Simulation summary

* In4Al3GaO12 (space group R3): SevenNet-l3i5 (machine-learned potential) average volume per atom 10.8 A^3/atom
* NbSeSCl2, freestanding sheet, in the NbSeSBr2 lattice: PBEsol nearest-neighbor distance averaged over all atoms 2.396 angstrom, thickness between the outermost atoms 4.296 angstrom, mean distance between the chlorine site and the 2 closest atoms 2.615 angstrom
* Ag<sub>2</sub>I<sub>3</sub> (space group R-3c), under 4.5 GPa: LDA (remark: doubtful: it relaxed to a cell whose proportions differ from the given one's by over 8%) near-Fermi-level density of states (DOS, window half-width ≈ 0.2 eV) 0.877 states/eV per atom
* WTi2VO8 (space group C222), +1.2% uniaxial strain along [010]: PBEsol magnetic moment per atom 0.21 μB per atom